First-principles data

Cl loss from AlCl3* to give AlCl2* and Cl* on the Al-terminated (001) facet of θ-CuAl2 already covered by 6.8 I adatoms per nm², 1.46 nm² cell
functional: harmonic transition-state theory on RPBE//rev-vdW-DF2
remark: the surface itself rearranges; the saddle has no imaginary mode on a rigid slab; the layer rearranges into a higher form than its reference, and a lower one may exist; may be too fast, as any rise to the separated fragments isn't counted
log10 k_f(200 °C) in s⁻¹: -8.6
log10 k_f(300 °C) in s⁻¹: -5.1
log10 k_f(400 °C) in s⁻¹: -2.6

the reaction CCHCHO* → CCHCO* + H* on Pt(111)
functional: harmonic transition-state theory on r2SCAN+rVV10//rev-vdW-DF2
remark: the same calculation in rev-vdW-DF2 missed its lab check on barriers
log10 k_f(200 °C) in s⁻¹: 8.6
log10 k_f(300 °C) in s⁻¹: 9.4
log10 k_f(400 °C) in s⁻¹: 10.1
log10 of the reverse rate coefficient in s⁻¹ per surface site at 300 °C, for unit coverages of the reacting species: 4.2

reaction Ir(C2H4)2(acac)* → Ir(C2H4)(acac)* + C2H4* on Ir(211) precovered with 2.2 B per nm², 1.82 nm² cell, acac: acetylacetonate
functional: harmonic transition-state theory on rev-vdW-DF2
remark: this method missed its lab check on clean surfaces' barriers; it may split as it lands; DFT didn't follow the whole path; may be too fast, as any rise to the separated fragments isn't counted
log10 k_f(200 °C) in s⁻¹: 10.8
log10 k_f(300 °C) in s⁻¹: 11.3
log10 k_f(400 °C) in s⁻¹: 11.6

surface reaction SiHCl3* → SiHCl2* + Cl* on silicon-terminated Mo3Si(110) precovered with 3.7 PF3/nm², 1.35 nm² cell
functional: harmonic transition-state theory on r2SCAN+rVV10//rev-vdW-DF2
remark: the same calculation in rev-vdW-DF2 missed its lab check on clean surfaces' barriers; a lower path, on which other bonds change too, may exist
log10 k_f(200 °C) in s⁻¹: 3.9
log10 k_f(300 °C) in s⁻¹: 5.2
log10 k_f(400 °C) in s⁻¹: 6.2
log10 of the reverse rate coefficient in s⁻¹ per surface site at 300 °C, for unit coverages of the reacting species: 1.9

the reaction Ru(cod)(CO)3* → Ru(cod)(CO)2* + CO* on Ru(0001) precovered with 7.5 NH per nm², 1.59 nm² cell, cod: 1,5-cyclooctadiene
functional: harmonic transition-state theory on r2SCAN+rVV10//rev-vdW-DF2
remark: the same calculation in rev-vdW-DF2 missed its lab check on clean surfaces' barriers; it may split as it lands; the layer has a lower arrangement that the search missed; may be too fast, as any rise to the separated fragments isn't counted
log10 k_f(200 °C) in s⁻¹: 11.6
log10 k_f(300 °C) in s⁻¹: 11.8
log10 k_f(400 °C) in s⁻¹: 12.0

loss of one Cl atom from adsorbed MoCl5 to the Mo(321) surface, leaving MoCl4* and Cl*, at a silicon precoverage of 5.4 atoms per nm², 1.11 nm² cell
functional: harmonic transition-state theory on optB88-vdW//rev-vdW-DF2
remark: the same calculation in rev-vdW-DF2 missed its lab check on clean surfaces' barriers; an adsorbed state may be short-lived; it may split as it lands; may be too fast, as any rise to the separated fragments isn't counted
log10 k_f(200 °C) in s⁻¹: 12.1
log10 k_f(300 °C) in s⁻¹: 12.1
log10 k_f(400 °C) in s⁻¹: 12.2

the reaction Ti(N(CH3)2)2Cl2* → Ti(N(CH3)2)2Cl* + Cl* on Al-terminated Al3Ti(110) precovered with 17.1 Al per nm², 1.4 nm² cell
functional: harmonic transition-state theory on optB88-vdW//rev-vdW-DF2
remark: the same calculation in rev-vdW-DF2 missed its lab check on clean surfaces' barriers; may be too fast, as any rise to the separated fragments isn't counted
log10 k_f(200 °C) in s⁻¹: 10.1
log10 k_f(300 °C) in s⁻¹: 10.7
log10 k_f(400 °C) in s⁻¹: 11.1
log10 of the reactive sticking coefficient at 300 °C: -0.2

RuCl2(CO)3* → RuCl(CO)3* + Cl* on Al-terminated RuAl(100) with 3.7 Cl nm⁻² preadsorbed, 1.07 nm² cell
functional: harmonic transition-state theory on rev-vdW-DF2
remark: this method missed its lab check on clean surfaces' barriers; the barrier may be too high, as the path starts above the reactants' lowest state; the search may have missed a lower arrangement of the layer; may be too fast, as any rise to the separated fragments isn't counted
log10 k_f(200 °C) in s⁻¹: 3.6
log10 k_f(300 °C) in s⁻¹: 5.1
log10 k_f(400 °C) in s⁻¹: 6.2
log10 of the reactive sticking coefficient at 300 °C, neglecting site blocking by the layer: 0.0

splitting of RhCl(PF3)2* into RhCl(PF3)* and PF3* on the (111) face of rhodium with preadsorbed oxygen at 5.1 × 10¹⁴ cm⁻², 1.57 nm² cell
functional: harmonic transition-state theory on rev-vdW-DF2
remark: this method missed its lab check on clean surfaces' barriers; the barrier may be too high, as the path starts above the reactants' lowest state; may be too fast, as any rise to the separated fragments isn't counted
log10 k_f(200 °C) in s⁻¹: 5.7
log10 k_f(300 °C) in s⁻¹: 6.9
log10 k_f(400 °C) in s⁻¹: 7.7
log10 of the reactive sticking coefficient at 300 °C, neglecting site blocking by the layer: 0.0

CH2CNH(a) → CH2CN(a) + H(a) on CoSi2(110)-Co/Si
functional: harmonic transition-state theory on RPBE//rev-vdW-DF2
log10 k_f(200 °C) in s⁻¹: 1.2
log10 k_f(300 °C) in s⁻¹: 3.3
log10 k_f(400 °C) in s⁻¹: 4.8
log10 of the reverse rate coefficient in s⁻¹ per surface site at 300 °C, for unit coverages of the reacting species: 8.1
log10 of the reactive sticking coefficient at 300 °C: -2.6

formation of SiH3SiH2* and H* from Si2H6* on the Ni/Si-terminated NiSi(111) slab with CO preadsorbed at a surface density of 8.6 nm⁻², 1.16 nm² cell
functional: harmonic transition-state theory on r2SCAN+rVV10//rev-vdW-DF2
remark: the same calculation in rev-vdW-DF2 missed its lab check on clean surfaces' barriers; the surface itself rearranges; the layer rearranges into a higher form than its reference, and a lower one may exist
log10 k_f(200 °C) in s⁻¹: -1.2
log10 k_f(300 °C) in s⁻¹: 1.0
log10 k_f(400 °C) in s⁻¹: 2.6
log10 of the reverse rate coefficient in s⁻¹ per surface site at 300 °C, for unit coverages of the reacting species: 4.6
log10 of the reactive sticking coefficient at 300 °C, neglecting site blocking by the layer: -11.8

the reaction Al(Me-amd)(C2H5)* → Al(Me-amd)* + C2H5* on Al/Cu-terminated η2-CuAl(001) (axes b < c < a), Me-amd: N,N'-dimethylacetamidinate
functional: harmonic transition-state theory on r2SCAN+rVV10//rev-vdW-DF2
remark: the same calculation in rev-vdW-DF2 missed its lab check on barriers; a much lower path may exist
log10 k_f(200 °C) in s⁻¹: -2.2
log10 k_f(300 °C) in s⁻¹: 1.0
log10 k_f(400 °C) in s⁻¹: 3.3
log10 of the reverse rate coefficient in s⁻¹ per surface site at 300 °C, for unit coverages of the reacting species: 8.1

Si3H8* + I* → SiH3SiH2SiH2* + HI* step on the (110) facet of tetragonal-phase MoSi2 with Mo/Si termination
functional: harmonic transition-state theory on rev-vdW-DF2
remark: this method missed its lab check on barriers; an adsorbate has partly split
log10 of the forward rate constant in site⁻¹ s⁻¹ at 200 °C and unit coverages: 2.1
log10 of the forward rate constant in site⁻¹ s⁻¹ at 300 °C and unit coverages: 4.0
log10 of the forward rate constant in site⁻¹ s⁻¹ at 400 °C and unit coverages: 5.4

reaction AlF2I* → AlF2* + I* on Al-terminated D023-ZrAl3(110)
functional: harmonic transition-state theory on RPBE//rev-vdW-DF2
log10 k_f(200 °C) in s⁻¹: 12.2
log10 k_f(300 °C) in s⁻¹: 12.3
log10 k_f(400 °C) in s⁻¹: 12.4
log10 of the reverse rate coefficient in s⁻¹ per surface site at 300 °C, for unit coverages of the reacting species: 10.9
log10 of the reactive sticking coefficient at 300 °C: 0.0

reaction HfHCp(NH)Cl* → HfH(NH)Cl* + (Cp)* on Hf/N-terminated HfN(100)
functional: harmonic transition-state theory on r2SCAN+rVV10//rev-vdW-DF2
remark: the same calculation in rev-vdW-DF2 missed its lab check on barriers; a much lower path may exist
log10 k_f(200 °C) in s⁻¹: -4.7
log10 k_f(300 °C) in s⁻¹: -1.5
log10 k_f(400 °C) in s⁻¹: 0.7
log10 of the reverse rate coefficient in s⁻¹ per surface site at 300 °C, for unit coverages of the reacting species: 1.0

reaction Ni(CH2CHCH2)(Cp)* → Ni(CH2CCH2)(Cp)* + H* on Ni-terminated δ-Ni2Si(100) (axes b < a < c) precovered with 4.8 I per nm², 1.05 nm² cell
functional: harmonic transition-state theory on optB88-vdW//rev-vdW-DF2
remark: the same calculation in rev-vdW-DF2 missed its lab check on clean surfaces' barriers; the barrier may be too high, as the path starts above the reactants' lowest state; the layer rearranges into a higher form than its reference, and a lower one may exist; a lower path may have been missed; may be too fast, as any rise to the separated fragments isn't counted
log10 k_f(200 °C) in s⁻¹: 1.2
log10 k_f(300 °C) in s⁻¹: 3.3
log10 k_f(400 °C) in s⁻¹: 4.8

surface reaction SiI3(ads) → SiI2(ads) + I(ads) on Co/Si-terminated CoSi(100) initially covered with 7.7 O adatoms per nm², 1.17 nm² cell
functional: harmonic transition-state theory on rev-vdW-DF2
remark: this method missed its lab check on clean surfaces' barriers; the surface itself rearranges; the layer rearranges into a lower form than its reference; the layer has a lower arrangement that the search missed; the saddle has no imaginary mode on a rigid slab; counts from the reactant's rearranged layer
log10 k_f(200 °C) in s⁻¹: 9.0
log10 k_f(300 °C) in s⁻¹: 9.6
log10 k_f(400 °C) in s⁻¹: 10.1

the reaction SiHBr* → SiBr* + H* on Si-terminated ZrSi2(021) (axes c < a < b)
functional: harmonic transition-state theory on optB88-vdW//rev-vdW-DF2
remark: the same calculation in rev-vdW-DF2 missed its lab check on barriers
log10 k_f(200 °C) in s⁻¹: 9.9
log10 k_f(300 °C) in s⁻¹: 10.4
log10 k_f(400 °C) in s⁻¹: 10.8
log10 of the reverse rate coefficient in s⁻¹ per surface site at 300 °C, for unit coverages of the reacting species: 5.6

reaction of surface-bound Si3H8 with one bromine adatom to yield SiH3SiH2SiH2 and HBr, both adsorbed, on the Si-terminated (210) face of HfSi (b axis shortest, a axis longest)
functional: harmonic transition-state theory on r2SCAN+rVV10//rev-vdW-DF2
remark: the same calculation in rev-vdW-DF2 missed its lab check on barriers; an adsorbate has partly split; close to its periodic image, so may depend on the cell's size; a much lower path may exist; the path's real top is probably higher; only an estimate, as no saddle converged
log10 of the forward rate constant in site⁻¹ s⁻¹ at 200 °C and unit coverages: -15.2
log10 of the forward rate constant in site⁻¹ s⁻¹ at 300 °C and unit coverages: -10.0
log10 of the forward rate constant in site⁻¹ s⁻¹ at 400 °C and unit coverages: -6.3
log10 of the reverse rate coefficient in s⁻¹ per surface site at 300 °C, for unit coverages of the reacting species: 0.8

the reaction SiH2Cl2* → SiH2Cl* + Cl* on Si-terminated NbSi2(10-12) precovered with 16.9 Nb per nm², 1.53 nm² cell
functional: harmonic transition-state theory on r2SCAN+rVV10//rev-vdW-DF2
remark: the same calculation in rev-vdW-DF2 missed its lab check on clean surfaces' barriers; the surface itself rearranges; an adsorbed state may be short-lived; it may split as it lands; the layer has a lower arrangement that the search missed; the layer is metastable; further bonds break past the saddle
log10 k_f(200 °C) in s⁻¹: 12.4
log10 k_f(300 °C) in s⁻¹: 12.4
log10 k_f(400 °C) in s⁻¹: 12.4

the reaction HCHO* → HCO* + H* on Al-terminated NiAl(100)
functional: harmonic transition-state theory on rev-vdW-DF2
remark: this method missed its lab check on barriers
log10 k_f(200 °C) in s⁻¹: 6.3
log10 k_f(300 °C) in s⁻¹: 7.6
log10 k_f(400 °C) in s⁻¹: 8.4
log10 of the reverse rate coefficient in s⁻¹ per surface site at 300 °C, for unit coverages of the reacting species: 3.9
log10 of the reactive sticking coefficient at 300 °C: 0.0

surface reaction SiH4* → SiH3* + H* on silicon-terminated NiSi2(111) precovered with 7.8 CO/nm², 1.15 nm² cell
functional: harmonic transition-state theory on rev-vdW-DF2
remark: this method missed its lab check on clean surfaces' barriers; the surface itself rearranges; the layer rearranges into a lower form than its reference; an adsorbed state may be short-lived; the layer has a lower arrangement that the search missed; counts from the reactant's rearranged layer; the top may be too high, as its layer is in a higher form than the reactant's; the layer is metastable; only an estimate, as no saddle converged
log10 k_f(200 °C) in s⁻¹: 5.8
log10 k_f(300 °C) in s⁻¹: 6.9
log10 k_f(400 °C) in s⁻¹: 7.7

SiCl2(CH3)2(a) → SiCl2CH3(a) + CH3(a) on the nickel (111) surface
functional: harmonic transition-state theory on optB88-vdW//rev-vdW-DF2
remark: the same calculation in rev-vdW-DF2 missed its lab check on barriers; only an estimate, as no saddle converged; further bonds break past the saddle
log10 k_f(200 °C) in s⁻¹: 4.4
log10 k_f(300 °C) in s⁻¹: 5.6
log10 k_f(400 °C) in s⁻¹: 6.5
log10 of the reverse rate coefficient in s⁻¹ per surface site at 300 °C, for unit coverages of the reacting species: 1.9
log10 of the reactive sticking coefficient at 300 °C: -5.1